- rhombohedral PtLiF6 [R-3]: PBEsol (remark: doubtful) electronic DOS in a window of about ±0.4 eV centered on the Fermi energy 0.589 states/eV per atom
- L12 AuAg3 [Pm-3m]: PBE electronic DOS in a window of about ±0.4 eV centered on the Fermi energy 0.282 states/eV per atom, polarization-averaged intraband plasma energy 8.249 eV, mean ρ_0 × λ over crystal directions 9.748 10⁻¹⁶ Ω m², mixing enthalpy (reference states: Au and Ag, both in space group Fm-3m) -45.04 meV/atom
- orthorhombic CoFe3B2 [Fmm2], under +1.6% of biaxial strain in the (010) plane ({110} on the underlying tetragonal axes): RPBE electronic DOS in a window of about ±0.4 eV centered on the Fermi energy 0.736 states/eV per atom, spin polarization near E_F -16.13 %, maximum local spin moment 1.899 Bohr magnetons
- Ti2NbN3 [P-1], neutral Ti vacancy (site 1 of 2), 24-atom cell: r²SCAN electronic DOS in a window of about ±0.4 eV centered on the Fermi energy 0.359 states/eV per atom